Compound	Symmetry	Theory	Remark	Formation enthalpy [eV/atom]
TaNbP4	Cm	revTPSS	doubtful: it includes the strain energy of another functional's geometry	-0.74
HgSiN2	P3m1	DFT (LDA)	doubtful: it includes the strain energy of another functional's geometry	-0.29